| formula | case | method | remark | energy change on moving Al from the slab center to the given site (negative if downhill) [eV per Al] |
|---|---|---|---|---|
| vacuum-separated ZrO2 (001) slab containing 6 cation planes and constructed from the non-centrosymmetric orthorhombic structure (space group Pca2_1) | polar axis c, 1×2 cell, 2 OH⁻ on the positive face and 2 H⁺ on the negative face, co-doped with 1 Al for Zr and 1 F for O per 53 Å² cell, dopants in the outermost cation layer at the negative face | r2SCAN on r2SCAN+rVV10 geometries | the same calculation in r2SCAN+rVV10 missed its lab check; includes a rearrangement of a face with the dopants in the middle | -1.071 |